Simulation summary

compound & system & functional & remark & core-level Ni 2p3/2 binding energy (from the vacuum level of the adsorbate-free surface, calibrated to one measured line) [eV] \\
\hline
α-cristobalite SiO2 (101) with silanol number αOH = 4.9 nm⁻² (single silanols) & Ni atom (in C3NiO3; bonded to 3 C, and to O of the surface) of the adsorbed product of the step Ni(CO)4 → Ni(CO)3* + CO, adsorbate coverage of 0.61 per nm² & r2SCAN ΔSCF on r2SCAN+rVV10 geometries & its lab check passed, but had no case like this; its calibration, in a metal, may not carry over; the product may have lower forms; less sure for a transition metal in a compound & 860.19 \\